According to DFT (r2SCAN), BiSnP2 [R-3m] has an electronic DOS at the Fermi energy of 0.41 per eV per atom.

At the r2SCAN+rVV10 level, Sn2AuAs3 [Cc] shows an electronic DOS at the Fermi energy of 0.075 per eV per atom.